First-principles data

r2SCAN run on Mg2Ir2Si (P4/mbm) finished: calculated band gap with SOC = 0.00 eV
r2SCAN+rVV10 shifted to the HSE06 gap run on C14H15BrO4S (P-1) finished: refractive index in the long-wavelength limit = 1.74, high-frequency dielectric constant = 3.02, refractive index at a wavelength of 589 nm = 1.78, zero-frequency electronic birefringence Δn(0) = 0.271, birefringence value (Δn) at λ = 589 nm = 0.311, νd = 26
r2SCAN+rVV10 run on C9H13NOS2 (P21/m) finished: C 2p orbital occupancy per atom = 2.8, C 2p-band center vs. VBM (occupied states) = -4.56 eV, H 1s orbital occupancy per atom = 0.7, H 1s-band center vs. VBM (occupied states) = -4.53 eV, O 2p orbital occupancy per atom = 4.5, O 2p-band center vs. VBM (occupied states) = -3.62 eV
HSE06 run on Bi2S2BrCl (Pmm2) finished: calculated minimum direct energy gap = 2.30 eV, calculated band gap with SOC = 1.43 eV, calculated minimum direct band gap with spin-orbit coupling = 1.72 eV
r2SCAN+rVV10 run on TlLuMnSe3 (Cmcm) finished: ΔHf = -1.31 eV/atom
r2SCAN+rVV10 run on Cs2N2F (C2/m) finished: second-order elastic constant C11 = 32.9 GPa, second-order elastic constant C12 = 11.4 GPa, second-order elastic constant C13 = 18.8 GPa, second-order elastic constant C22 = 31.0 GPa, second-order elastic constant C23 = 21.0 GPa, second-order elastic constant C33 = 39.1 GPa
r2SCAN run on ZrCuAg (P-6m2) finished: ρλ along the worst axis = 12.3 ×10⁻¹⁶ Ω m²
r2SCAN+rVV10 run on galena (PbS) (Fm-3m) finished: modulus of rigidity = 33.1 GPa, E-modulus = 84.1 GPa, Poisson ratio = 0.27, mass per unit volume = 7.58 g/cm³, hydrostatic bulk modulus = 60.8 GPa, universal anisotropy index A^U = 1.9 [experimental value: shear modulus = 31.9 GPa (galena, 298 K, isotropic average), Young's modulus = 70.2 GPa (300 K, ultrasonic pulse-echo), Poisson's ratio = 0.267 (treated as isotropic solid), density = 7.5 g/cm³ (cubic), bulk modulus = 52.9 GPa]
r2SCAN+U run on BaFeRhO6 (P312) finished: Pugh's ratio B/G = 2.48, longitudinal elastic wave velocity (vl) = 5.39 km s⁻¹, shear sound velocity = 2.76 km s⁻¹, average sound speed v_avg = 3.09 km s⁻¹, θ_Debye = 380 K, minimum lattice contribution to the thermal conductivity = 1.0 W/m·K
r2SCAN+rVV10 run on C5H8N4OS (P21/c) finished: electron m* at 11° relative to the a axis = 4.3 m₀, me*[010] = 7.0 m₀, electron effective mass along a direction 11° from the reciprocal axis c* = 11 m₀
r2SCAN+rVV10 run on Ba2SiAsP (Pmmn) finished: ε2^inter(0.5 eV) = 51, ε2^inter(0.75 eV) = 13, ε2^inter(1 eV) = 6.6, ε2^inter(1.25 eV) = 4.6, ε2^inter(1.5 eV) = 4.8, ε2^inter(2 eV) = 4.7
r2SCAN run on Ta6MnAl6 (R-3m) finished: DOS at EF = 0.37 per eV per atom